Calculated properties

formula  case  method  remark  Dy segregation energy relative to the film centre, negative when favourable [eV per Dy]
freestanding (001)-oriented ZrO2 thin film 6 cation layers thick, cut from the ferroelectric orthorhombic Pca2_1 phase  polar axis c, 1×2 cell, with 2 × (OH⁻ added on the positive face and H⁺ added on the negative face), doped with 2 Dy for Zr and 1 O vacancy per 53 Å² cell, dopants in the outermost cation layer at the polarization's negative face  one-shot HSE06 on r2SCAN+rVV10 orbitals and geometries  the same calculation in r2SCAN+rVV10 missed its lab check; the doped film is only metastable with the dopants in the middle; includes a rearrangement of a face with the dopants in the middle  -0.189